HSE06 predicts that a defect pair of hydrogen in an interstitial position and an indium dopant on a gallium site in wurtzite GaN [No. 186] has a metastable transition level above valence band (0/-1) of 2.20 eV and a metastable transition level below conduction band (0/-1) of 1.00 eV.